Computed values

r2SCAN+U, with Eu²⁺ and U = 5 eV gives NaEuCl3 in Cmcm a position of the lowest unoccupied 4f level (r2SCAN+U) of 12.1 eV and an uppermost filled 4f level position calculated with r2SCAN + Hubbard U of 1.7 eV. r2SCAN+U, with Eu²⁺ and U = 5 eV gives Eu2SiS4 in P21/m a position of the lowest unoccupied 4f level (r2SCAN+U) of 9.7 eV and an uppermost filled 4f level position calculated with r2SCAN + Hubbard U of -0.4 eV. r2SCAN+U, with Eu²⁺ and U = 5 eV predicts that SrEuSe2 in R-3m has a position of the lowest unoccupied 4f level (r2SCAN+U) of 10.7 eV and an uppermost filled 4f level position calculated with r2SCAN + Hubbard U of 0.4 eV. r2SCAN+U, with Eu²⁺ and U = 5 eV predicts that PbEu2I6 in R-3m has a position of the lowest unoccupied 4f level (r2SCAN+U) of 10.5 eV and an uppermost filled 4f level position calculated with r2SCAN + Hubbard U of 0.2 eV. r2SCAN+U, with Eu²⁺ and U = 5 eV predicts that Eu2ZnH4Cl2 in P3 has a position of the lowest unoccupied 4f level (r2SCAN+U) of 11.2 eV and an uppermost filled 4f level position calculated with r2SCAN + Hubbard U of 0.9 eV. r2SCAN+U, with Eu²⁺ and U = 5 eV predicts that ordered EuSb0.5As0.5 in R-3m has a position of the lowest unoccupied 4f level (r2SCAN+U) of 9.5 eV and an uppermost filled 4f level position calculated with r2SCAN + Hubbard U of -0.7 eV. r2SCAN+U, with Eu²⁺ and U = 5 eV predicts that EuHF3 in P21/m has a position of the lowest unoccupied 4f level (r2SCAN+U) of 15.5 eV and an uppermost filled 4f level position calculated with r2SCAN + Hubbard U of 4.6 eV. r2SCAN+U, with Eu²⁺ and U = 5 eV predicts that alpha-Eu2GeS4 has a position of the lowest unoccupied 4f level (r2SCAN+U) of 10.7 eV and an uppermost filled 4f level position calculated with r2SCAN + Hubbard U of 0.5 eV. r2SCAN+U, with Eu²⁺ and U = 5 eV gives europous sulfate (EuSO4) in I-4 a position of the lowest unoccupied 4f level (r2SCAN+U) of 13.3 eV and an uppermost filled 4f level position calculated with r2SCAN + Hubbard U of 2.3 eV. r2SCAN+U, with Eu²⁺ and U = 5 eV predicts that Eu2BiAs in R-3m has a position of the lowest unoccupied 4f level (r2SCAN+U) of 9.4 eV and an uppermost filled 4f level position calculated with r2SCAN + Hubbard U of -0.8 eV. r2SCAN+U, with Eu²⁺ and U = 5 eV gives LiEuInS3 in Cmcm a position of the lowest unoccupied 4f level (r2SCAN+U) of 10.2 eV and an uppermost filled 4f level position calculated with r2SCAN + Hubbard U of -0.2 eV. r2SCAN+U, with Eu²⁺ and U = 5 eV predicts that SrEu(CO3)2 in R3m has a position of the lowest unoccupied 4f level (r2SCAN+U) of 12.8 eV and an uppermost filled 4f level position calculated with r2SCAN + Hubbard U of 1.9 eV. r2SCAN+U, with Eu²⁺ and U = 5 eV gives LiEuMgF5 in Amm2 a position of the lowest unoccupied 4f level (r2SCAN+U) of 14.6 eV and an uppermost filled 4f level position calculated with r2SCAN + Hubbard U of 3.7 eV. r2SCAN+U, with Eu²⁺ and U = 5 eV predicts that Eu2H3I in P-3m1 has a position of the lowest unoccupied 4f level (r2SCAN+U) of 8.4 eV and an uppermost filled 4f level position calculated with r2SCAN + Hubbard U of -1.9 eV. r2SCAN+U, with Eu²⁺ and U = 5 eV gives EuHfS3 in Pnma a position of the lowest unoccupied 4f level (r2SCAN+U) of 10.6 eV and an uppermost filled 4f level position calculated with r2SCAN + Hubbard U of 0.4 eV. r2SCAN+U, with Eu²⁺ and U = 5 eV predicts that LiEuYF6 in P312 has a position of the lowest unoccupied 4f level (r2SCAN+U) of 15.4 eV and an uppermost filled 4f level position calculated with r2SCAN + Hubbard U of 4.6 eV. r2SCAN+U, with Eu²⁺ and U = 5 eV predicts that EuSiF6 in P42/mcm has a position of the lowest unoccupied 4f level (r2SCAN+U) of 14.9 eV and an uppermost filled 4f level position calculated with r2SCAN + Hubbard U of 3.9 eV. r2SCAN+U, with Eu²⁺ and U = 5 eV predicts that matlockite-type EuIF has a position of the lowest unoccupied 4f level (r2SCAN+U) of 11.5 eV and an uppermost filled 4f level position calculated with r2SCAN + Hubbard U of 0.8 eV. r2SCAN+U, with Eu²⁺ and U = 5 eV gives Eu3As2O6 in R-3m a position of the lowest unoccupied 4f level (r2SCAN+U) of 11.8 eV and an uppermost filled 4f level position calculated with r2SCAN + Hubbard U of 1.8 eV. r2SCAN+U, with Eu²⁺ and U = 5 eV predicts that KEu2Ta3O10 in P4/mmm has a position of the lowest unoccupied 4f level (r2SCAN+U) of 12.7 eV and an uppermost filled 4f level position calculated with r2SCAN + Hubbard U of 2.0 eV. r2SCAN+U, with Eu²⁺ and U = 5 eV gives europium(II) chloride fluoride (EuClF) in P4/nmm a position of the lowest unoccupied 4f level (r2SCAN+U) of 13.3 eV and an uppermost filled 4f level position calculated with r2SCAN + Hubbard U of 2.7 eV. r2SCAN+U, with Eu²⁺ and U = 5 eV gives Eu2Sn in P63/mmc a position of the lowest unoccupied 4f level (r2SCAN+U) of 8.4 eV and an uppermost filled 4f level position calculated with r2SCAN + Hubbard U of -1.8 eV. r2SCAN+U, with Eu²⁺ and U = 5 eV gives Eu3Bi2S6 in C2/m a position of the lowest unoccupied 4f level (r2SCAN+U) of 10.7 eV and an uppermost filled 4f level position calculated with r2SCAN + Hubbard U of 0.6 eV. r2SCAN+U, with Eu²⁺ and U = 5 eV gives EuB4O7 in C2 a position of the lowest unoccupied 4f level (r2SCAN+U) of 13.3 eV and an uppermost filled 4f level position calculated with r2SCAN + Hubbard U of 2.5 eV.